Q: What does DFT (r2SCAN) give for cadmium metagermanate (C2/c)?
A: The bulk modulus K is 108 GPa.

Task: estimate the DFT (r2SCAN) result for Al7 Ni3 (Im-3m).
Answer: bulk modulus K 126 GPa

Q: What does r²SCAN+rVV10 give for CdGa4Sb4Se (R3m)?
A: The bulk modulus K is 55 GPa.

Task: estimate the DFT (r2SCAN) result for Ni1 S1 Sc2 (Cmcm).
Answer: bulk modulus K 104 GPa

Task: estimate the DFT (r2SCAN) result for Cd1 Mg2 O6 W1 (P2_1).
Answer: bulk modulus K 158 GPa

Q: What does r²SCAN+rVV10 give for Cu1 Ga1 Mg2 Se4 (I-4)?
A: The bulk modulus K is 60 GPa.

Task: estimate the DFT (r2SCAN) result for Co1 La1 Sb2 (P4/nmm).
Answer: bulk modulus K 70 GPa

Task: estimate the r²SCAN+U result for Co1 K4 Mo3 O12 (P-1).
Answer: bulk modulus K 28 GPa

Task: estimate the DFT (r2SCAN) result for Co4 Fe3 Ge2 (P-3m1).
Answer: bulk modulus K 179 GPa

Q: What does DFT (r2SCAN) give for Al2 Ba3 Ge3 (P-62m)?
A: The bulk modulus K is 36 GPa.

Q: What does r²SCAN+rVV10 give for Ca1 O2 Y2 (I4/mmm)?
A: The bulk modulus K is 44 GPa.

Task: estimate the DFT (r2SCAN) result for Cu1 In1 Si1 Te4 (I-4).
Answer: bulk modulus K 32 GPa

Q: What does DFT (r2SCAN) give for Cd15 Mg2 Sr2 (R-3m)?
A: The bulk modulus K is 51 GPa.

Task: estimate the DFT (r2SCAN) result for Ag2MnSiS4 (I-4).
Answer: bulk modulus K 64 GPa

Task: estimate the DFT (r2SCAN) result for BeGa2O4 (P21/m).
Answer: bulk modulus K 161 GPa

Q: What does r²SCAN+rVV10 give for Sb3 Se2 Te1 (P-3m1)?
A: The bulk modulus K is 34 GPa.